First-principles data

Formula; Space group; Case; Theory; Remark; Result
W3B2; P4/mbm; -; LDA; -; electronic DOS in a window of about ±0.2 eV centered on the Fermi energy 0.400 states/eV per atom
Mo1 Ni3; P63/mmc, No. 194; -; r2SCAN; -; electronic DOS in a window of about ±0.2 eV centered on the Fermi energy 0.970 states/eV per atom
Al1 Ir1 Ti1 W1; F-43m, No. 216; on the lattice of NbIrTiAl; LDA (VWN); -; "electronic DOS in a window of about ±0.2 eV centered on the Fermi energy 1.365 states/eV per atom; avg. Fermi velocity vF 2.863 10⁵ m/s; largest local spin magnetic moment μ_spin 0.000 Bohr magnetons"
Cu1 Mg1 Pd1 Sc1; F-43m, No. 216; -; PBEsol; -; "electronic DOS in a window of about ±0.2 eV centered on the Fermi energy 0.643 states/eV per atom; avg. Fermi velocity vF 5.650 10⁵ m/s; modulus of rigidity (Hill average) 37.53 GPa; E_VRH 100.2 GPa; single-crystal elastic constant C11 132.4 GPa; single-crystal elastic constant C12 84.96 GPa"
Ag1 Pd2 Zn1; Fm-3m, No. 225; at 12 GPa; BEEF-vdW; -; "electronic DOS in a window of about ±0.2 eV centered on the Fermi energy 0.190 states/eV per atom; avg. Fermi velocity vF 9.382 10⁵ m/s"
Ag1 Au4 Sb3 Sr2; P-4m2, No. 115; on the lattice of Ba2AgAu4Sb3; r2SCAN; -; electronic DOS in a window of about ±0.2 eV centered on the Fermi energy 0.259 states/eV per atom
Rh2 Ta1 W3; Cmmm, No. 65; -; HSE06; -; electronic DOS in a window of about ±0.2 eV centered on the Fermi energy 0.432 states/eV per atom
Cu2 In1 Rh3; P4/mmm, No. 123; on the lattice of Rh3Zn2In; HSE06; -; "electronic DOS in a window of about ±0.2 eV centered on the Fermi energy 0.471 states/eV per atom; spin polarization P close to the Fermi level -59.03 %; largest local spin magnetic moment μ_spin 1.212 Bohr magnetons"
Ca1 Cu2 Hf1; P4/mmm, No. 123; -; r2SCAN+rVV10; -; "electronic DOS in a window of about ±0.2 eV centered on the Fermi energy 0.675 states/eV per atom; avg. Fermi velocity vF 3.786 10⁵ m/s"
L12 TiPd3; Pm-3m, No. 221; -0.75% biaxial strain in the (111) plane; HSE06; doubtful: the average over energy may be far from the value at the Fermi level itself, and can even change the other way; electronic DOS in a window of about ±0.2 eV centered on the Fermi energy 0.296 states/eV per atom
CuZnAs; P63mc; +2.4% biaxial strain in the (11-20) plane; LDA; -; "electronic DOS in a window of about ±0.2 eV centered on the Fermi energy 0.124 states/eV per atom; E(ε) − E(0) 6.433 meV/atom; mean biaxial stress (tension positive) 2.464 GPa"
Cu1 Ru1 W2; Cmmm, No. 65; on the lattice of W2RuPt; r2SCAN; -; "electronic DOS in a window of about ±0.2 eV centered on the Fermi energy 0.586 states/eV per atom; Drude plasma energy ħω_p averaged over directions 5.625 eV; product of resistivity and electron mean free path, averaged over directions 9.671 10⁻¹⁶ Ω m²"
hexagonal close-packed platinum; -; -; rSCAN; -; "electronic DOS in a window of about ±0.2 eV centered on the Fermi energy 1.698 states/eV per atom; avg. Fermi velocity vF 4.150 10⁵ m/s"
Au1 Cd2 Ga1; R3m, No. 160; on the lattice of AuIn2Ga; MS-PBEl; -; "electronic DOS in a window of about ±0.2 eV centered on the Fermi energy 0.375 states/eV per atom; avg. Fermi velocity vF 10.37 10⁵ m/s"
Sr2Ru4Si3Ge; Amm2; -; r2SCAN-L; -; electronic DOS in a window of about ±0.2 eV centered on the Fermi energy 0.404 states/eV per atom
Mo1 Te6 V2; C2/m, No. 12; -2.25% uniaxial strain along [010]; HSE06+D3(BJ); -; "electronic DOS in a window of about ±0.2 eV centered on the Fermi energy 0.261 states/eV per atom; E(ε) − E(0) 4.942 meV/atom; applied uniaxial stress (σ > 0 for tension) -3.005 GPa"